DFT results

Sb₂Se₂Te (R3m, #160), Bi_Te center, 1 out of 7
functional: r2SCAN+D3(BJ)
substitution energy: 0.7 eV

(010)-oriented Sc₂TiSiO₇ surface (Cm, #8), 13.0 Å thick layer
functional: PBE
electron affinity (EA): 2.4 eV

CdI2-type hafnium disulfide, atomically thin sheet, 1-layer
functional: GLLB-SC
CBM effective mass: 0.46 m_e

(010)-oriented PtPdSi₂ surface (Pmc2₁, #26), 6.0 Å thick layer
functional: PBEsol
surface energy γ: 2.2 J/m^2